CoY2Ge (No. 38) by DFT (r2SCAN) -> NN Co–Ge separation 2.57 angstrom, NN Y–Co separation 2.94 angstrom, NN Y–Ge separation 2.95 angstrom
C18H16N2 (No. 14) by r²SCAN+rVV10 -> NN C–H separation 1.08 angstrom, NN C–N separation 1.37 angstrom, C–C nearest-neighbor distance 1.38 angstrom
GaMo4Se4S4 (F-43m) by DFT (r2SCAN) -> NN Mo–S separation 2.35 angstrom, NN Ga–Se separation 2.38 angstrom
Mn2WP12 (No. 15) by DFT (r2SCAN) -> NN Mn–P separation 2.18 angstrom, P–P nearest-neighbor distance 2.18 angstrom, NN W–P separation 2.49 angstrom
C2H2AgN3 (P-1) by r²SCAN+rVV10 -> NN C–H separation 1.08 angstrom, NN C–N separation 1.32 angstrom, NN Ag–N separation 2.19 angstrom
Ba3SiO (Imma) by r²SCAN+rVV10 -> NN Ba–O separation 2.70 angstrom, NN Ba–Si separation 3.26 angstrom
OsSrCl6 (No. 166) by r²SCAN+rVV10 -> NN Os–Cl separation 2.32 angstrom, NN Sr–Cl separation 3.17 angstrom
CsPmCr2O8 (P-3m1) by DFT (r2SCAN) -> NN Cr–O separation 1.60 angstrom, NN Pm–O separation 2.32 angstrom, NN Cs–O separation 3.26 angstrom
Cs2MnAuSe4 (Amm2) by r²SCAN+rVV10 -> NN Mn–Se separation 2.42 angstrom, NN Au–Se separation 2.48 angstrom, NN Cs–Se separation 3.55 angstrom
Au2Pd7Mn2 (No. 44) by DFT (r2SCAN) -> NN Mn–Pd separation 2.60 angstrom, NN Pd–Au separation 2.71 angstrom, Pd–Pd nearest-neighbor distance 2.73 angstrom
Ba5SrAu3 (P2/m) by DFT (r2SCAN) -> NN Sr–Au separation 3.17 angstrom, NN Ba–Au separation 3.27 angstrom
VCo2Si (No. 123) by DFT (r2SCAN) -> NN Co–Si separation 2.31 angstrom, NN Co–V separation 2.58 angstrom
Nb4SrO8 (No. 8) by DFT (r2SCAN) -> NN Nb–O separation 1.94 angstrom, NN Sr–O separation 2.35 angstrom
Cs2RbFe(CN)6 (P21/c) by DFT (r2SCAN) -> NN C–N separation 1.17 angstrom, NN Fe–C separation 1.91 angstrom, NN Rb–N separation 2.95 angstrom, NN Cs–N separation 3.22 angstrom
SnAlHf4 (No. 97) by DFT (r2SCAN) -> NN Al–Sn separation 2.70 angstrom, Hf–Hf nearest-neighbor distance 2.92 angstrom
ZnAg2Ba3 (No. 62) by DFT (r2SCAN) -> NN Ag–Zn separation 2.71 angstrom, NN Ba–Zn separation 3.38 angstrom